According to DFT-PBE, LaBiMn2O6 in Imm2, orthorhombic has a net magnetic moment μ of 0.80 μB/atom.

According to hybrid DFT (HSE06), TlMoCl6 in Cm, monoclinic has a net magnetic moment μ of 0.00 μB/atom.

At the hybrid DFT (HSE06) level, CsCdI3 in C2/m, monoclinic shows an E_form of -1.13 eV per atom.

According to DFT-PBE, LiYGa in Immm, orthorhombic has an E_form of -0.35 eV per atom.